MgAlInSnO6 (R3)
functional: DFT (LDA)
remark: doubtful: it includes the strain energy of another functional's geometry
mixing energy relative to MgIn2SnO6 and MgAl2SnO6 in the R3 structure: 13.62 meV per atom